Calculated properties

[r2SCAN+rVV10] Ge(111), with one H on each top Ge atom, after adsorbing 9.6 H per nm², 1.25 nm² cell (remark: a rebuilt layer, which a real surface needn't reach; this method missed its lab check on level shifts): highest occupied energy level in the top half of the slab with respect to vacuum = -4.85 eV, lowest empty level of the top half of the slab, measured from vacuum = -3.66 eV
[rev-vdW-DF2] reaction Ti(CH3CH(CH3)O)2* → Ti(CH3CH(CH3)O)(CH3C(CH3)O)* + H* on Si/Ti-terminated C54-TiSi2(131) (axes a < b < c) (remark: the barrier may be too low, as DFT didn't follow the whole path): TS C···H distance (bond cleavage) = 1.65 Å, absolute value of the transition-state imaginary frequency, frozen slab = 761 1/cm, Q_ads^TS (Bader, net) = -0.22 e, zero-point energy correction to the forward activation energy = -0.18 eV
[RPBE//r2SCAN+rVV10] (0001) surface of LaF₃, reaction La(OH)2* + F* → La vacancy + LaF(OH)2(g) at a top La atom (originally bonded to 9 F), lateral cell area of 1.33 nm² (remark: not checked against measurements): energy to desorb the etch product = 3.17 eV
[HSE] 4H-silicon carbide, F_C–B_Si, 4H polytype, charge +1, spin 1/2, on the hexagonal site of Si and the quasi-cubic site of C, about C1 symmetry, nucleus: Si with 4 C at 1.88 to 1.89 Å, 2.9 Å from the atom with the most spin (remark: this charge is never the stable one; rough, as it's sensitive to the k-mesh; the isotropic part lacks core polarization): isotropic HFCC of ²⁹Si = -50.1 MHz, anisotropic part b of the silicon-29 hyperfine interaction (where A∥ = a + 2b) = -2.14 MHz
[RPBE on r2SCAN geometries] clean Si(100)-p(2×2) with buckled dimers, one impact of a neutral 25 eV F atom, incident perpendicular to a 0 K slab, targeted 0.1 Å from the uppermost Si atom, undeflected path passing 0.10 Å from a top Si atom and 1.82 Å from one 1.4 Å below the top (remark: not checked against measurements; the pseudopotentials make the closest collision's repulsion too low; the slab is thin for this impact; an atom too slow to escape was removed all the same; not converged with the k-mesh; one trajectory, not a mean): reaction energy for initial slab + free projectile → relaxed slab + outgoing species at rest = 5.17 eV
[r²SCAN] amorphous In-Ga-Zn oxide (In:Ga:Zn = 2:3:1), In atom (bonded to 6 O; 3.50 Å from the defect) at an O vacancy with one H 2.5 Å away (charge -1; as H on metal; the missing O was bonded to 2 In, 1 Ga and 1 Zn; the metals nearest to the vacant site are In at 1.6 Å, Ga at 1.7 Å, Zn at 2.3 Å, In at 2.6 Å and In at 3.5 Å) (remark: such values missed their lab check, which had only other elements; a learned potential made the glass; metals trap two of the electrons, and in HSE06 such forms are almost never as stable as charge +1): indium-115 quadrupolar coupling C_Q = -86 MHz, η (EFG) = 0.33
[r2SCAN-D4/SMD//B3LYP-D4] aqueous H₂O₂ with NH₃ oxidizing the Ge-Ge bond of the germanium model cluster Ge(GeH₃)₃-GeH₃, extra explicit H2O: 3, etchant: 1 M and preassociated, oxidation: single-step (remark: this method missed its lab check): ΔG of the reactant complex vs. separated reactants (25 °C) = 26.4 kJ mol⁻¹, Gibbs energy of the transition state relative to the separated reactants (2 Ge-O bonds form, Ge-Ge breaks, O-O breaks and H transfer, 25 °C) = 91.9 kJ mol⁻¹, Gibbs free energy change from the separated reactants to the product complex at 25 °C = -303.2 kJ mol⁻¹
[r²SCAN] near-interfacial O_i defect in an a-Al₂O₃/a-InGaZnO₄ stack, 1.5 Å into the amorphous InGaZnO4 from interface 2, bonded to 1 In + 2 O at charge +2, bonded to 1 Al + 1 Ga + 1 In + 1 Zn at charge -2 (remark: one site in one model; a metastable level in HSE06; the glass itself may hold the carrier; its depth differs with its charge; the same calculation in HSE06 missed its lab check): defect level (0/-1) above EV of a-InGaZnO₄ = 0.76 eV
[r2SCAN+rVV10] a free-standing (100) film of 6 cation layers cut from body-centred tetragonal (P42/mnm) AlN, indexed on a 5.3 × 5.3 × 3.1 Å cell, 2×1 cell, with 3 H2O taken up on each face per 33 Å² cell (remark: not checked against measurements): 0 K formation energy E_form relative to wurtzite bulk (P63mc) and H₂O(g) = -246.1 meV per cation, energy of the parent crystal relative to bulk wurtzite (P63mc) = 71.5 meV per cation
[r2SCAN+rVV10 on rev-vdW-DF2 geometries] clean rutile SnO₂ (110) surface, ordered monolayer of the amine C18H39N (R-NH2 → RNH2*, R = octadecyl), 2.33 × 10¹⁴ molecules/cm², 1 per cell (remark: this kind of calculation missed its lab check; sensitive to the slab's thickness; such changes were mostly too negative): work function shift ΔΦ on coating (vacuum-level step, excluding band bending) = -2.24 eV
[r²SCAN] an O vacancy near the interface of nitrided SiO2 on the polar faces of 4H-SiC, 5.6 Å into the amorphous SiO2 from interface 1, the Si face, (0001), of 4H-SiC against nitrided SiO2, total charge +1, reaction: Si-H-Si → Si-Si + H on a nearby anion (remark: one path at one site in one model; not checked against measurements): forward reaction barrier = 2.56 eV, reverse activation energy = 1.97 eV, energy of the final state relative to the initial state = 0.59 eV
[a mean-field microkinetic model on rev-vdW-DF2 (worse than guessing on published processes)] thermal ALD of CoSi2 on Co/Si-terminated CoSi2(110) from Co(acac)3, then SiCl4, then H2, doses: 10 Pa for 2 s then 100 Pa for 10 s then 100 Pa for 10 s, with 5 s purges, acac: acetylacetonate (remark: this model missed its lab check; the model has no sink for the precursor's carbon, so any that stays limits growth; some by-products' volatility is assumed; saturation is unsure, as dense layers rebuild the surface; no growth of CoSi2, with solid SiO2 favoured; that may be false, as this functional puts deposition too far uphill): net GPC (Co, 100 °C) = 0.00 atoms/nm², net GPC (Si, 100 °C) = 0.00 atoms/nm², net GPC (Co, 200 °C) = 0.00 atoms/nm², net GPC (Si, 200 °C) = 0.0055 atoms/nm², net GPC (Co, 300 °C) = 0.0050 atoms/nm², net GPC (Si, 300 °C) = 0.010 atoms/nm²